compound, space group, theory, result
KMnGeF5, C2/c, r2SCAN+U, average K Bader charge 0.90 e; average Mn Bader charge 1.65 e; average Ge Bader charge 1.53 e; average F Bader charge -0.82 e
monoclinic In2SrSi2O8, P2_1/c, r2SCAN meta-GGA, average Sr Bader charge 1.71 e; average In Bader charge 1.98 e; average Si Bader charge 3.31 e; average O Bader charge -1.54 e
K2PdI4, I4/mmm, r2SCAN+rVV10, average K Bader charge 0.84 e; average Pd Bader charge 0.17 e; average I Bader charge -0.46 e
LiMnPuO6, P-31c, r2SCAN+U, average Li Bader charge 0.93 e; average Mn Bader charge 1.98 e; average Pu Bader charge 2.74 e; average O Bader charge -0.94 e